DFT results

a CrHf2B6(10-10) slab (P6/mmm, #191) (13.8 Å thick layer) was studied in HSE06 hybrid DFT, where its calculated band gap Eg equals 0.00 eV.
Within PET-OMat-S (machine-learned potential), CoCuSn6 (R-3) (remark: without LO-TO splitting) is found to have a maximum zone-center phonon frequency (no LO-TO splitting) of 236 1/cm.
Within HSE06 hybrid DFT, a thin (100)-oriented layer of Al8Mo2Nb (around 14 Å in thickness, indices relative to the ordered structure's axes, outermost Al exchanged for Cu) is found to have a vacuum work function of 4.51 eV.
a Sn2Ni3Sb(110) slab (Cmcm, #63) (11.8 Å thick layer) was studied in HSE06 hybrid DFT (remark: doubtful: it includes the strain energy of another functional's geometry), where its surface formation energy equals 1.29 J/m2.
Within PET-OMAD-S (machine-learned potential), a Rh2Ir3(110) slab (I4/mmm, #139) (7.6 Å thick layer) is found to have a surface formation energy of 2.96 J/m2.
a Cu5Ni6Ta(001) slab (P2/m, #10) (6.1 Å thick layer) was studied in GGA-PBEsol (remark: doubtful), where its DOS within ~0.2 eV of EF equals 0.628 states/eV per atom.
PtCs2F4Cl2 (I4/mmm, #139) was studied in r2SCAN meta-GGA, where its average electron effective mass equals 0.87 m_0.
Within HSE06 hybrid DFT, Al incorporated on the In sublattice in TiAl3-type InPd3 (substitution level 1/8) is found to have an energy of substitution of -0.43 eV.
Within TM, Ir incorporated on the Ta sublattice in M'-type yttrium tantalate (substitution level 1/4) is found to have a total spin moment ms of the cell of 2 μB and a maximum spin magnetic moment on a single atom of 1.097 μB.
Within r2SCAN meta-GGA, a TiLiRb2Cl6(10-10) slab (P-3m1, #164) (6.0 Å thick layer) is found to have a surface formation energy of 0.13 J/m2.
Gd incorporated on the Ba sublattice in BaLi2CsBr5 (P4/mmm, #123) (substitution level 1/4) was studied in GGA-PBEsol, where its unit-cell edge length a equals 5.199 Å, its cell length c equals 9.945 Å, its avg. dopant–NN distance (8 neighbors) equals 3.100 Å and its relative variation of the volume per atom equals -2.261 %.
NbHfPbBaO6 (F-43m, #216) was studied in MACE-MPA-0 (machine-learned potential), where its E_f equals -2.79 eV per atom.
Within HSE06 hybrid DFT, a neutral Ca vacancy (site 1 of 2) in Ca8AuBi5 (I-4) (28-atom cell, from the pure elements) (remark: doubtful: it includes the strain energy of another functional's geometry) is found to have an E_form of 2.79 eV.
an Al2Cu2Ag(100) slab (P4/mbm, #127) (10.7 Å thick layer) was studied in r2SCAN meta-GGA, where its vacuum work function equals 4.49 eV.
The (11-20) surface of NaGeP (P63mc) (3.6 Å film) was studied in GGA-PBEsol, where its surface formation energy equals 0.55 J/m2.
Within r2SCAN+D3(BJ)-ATM, a neutral Al interstitial in Al2Se3 (P3m1) (45-atom cell, Se-rich) is found to have an E_form of 4.66 eV.
Within SevenNet-l3i5 (machine-learned potential), a NiCo3(11-20) slab (R-3m, #166) (6.1 Å thick layer) is found to have a surface formation energy of 2.90 J/m2.
Within r2SCAN meta-GGA, In substituting for Al (next to 6 Al, 3 Co, 2 Ni and 3 Rh) in RhCoNiAl3 (P3m1) (5.56% In) is found to have a DOS within ~0.4 eV of EF of 0.301 states/eV per atom, a spin polarization near EF of 24.61 % and a maximum spin magnetic moment on a single atom of 1.160 μB.
Within r2SCAN+rVV10, Ru substituting for Sn in 2H-SnS2 (P-3m1) (1 in 9) is found to have a calculated maximum gap around the Fermi energy of 0.999 eV and a calculated electronic gap between occupied and empty levels of 0.000 eV. In experiments on undoped SnS2 (CdI2 type, P-3m1), the band gap is 2.21 eV (indirect, optical absorption).
Within r2SCAN+rVV10+SOC, InSbTe3 (Pnma, #62) is found to have a reciprocal of the direction-averaged inverse hole effective mass of 0.468 m_0.
Bi substituting for Sn (site 1 of 2) in Pd12AgSn3 (P4/mmm) (1 in 6) was studied in r2SCAN meta-GGA, where its unit-cell edge length a equals 4.017 Å, its cell length c equals 15.90 Å, its avg. dopant–NN distance (12 neighbors) equals 2.868 Å and its relative variation of the volume per atom equals 0.922 %.
A neutral native Ir interstitial in Ir2Ti2Ca (I4/mmm, #139) (pure-element reservoirs, 25-atom supercell) was studied in GGA-PBEsol, where its E_form equals 0.98 eV.
Within r2SCAN meta-GGA, a thin (010)-oriented layer of NbHf3VC5 (around 9 Å in thickness, indices relative to the ordered structure's axes, outermost Nb exchanged for W) is found to have a DOS within ~0.2 eV of EF of 0.275 states/eV per atom.
Within HSE06 hybrid DFT, an InZrSeS(11-20) slab (R3m, #160) (5.4 Å thick layer) is found to have a vacuum work function of 4.12 eV.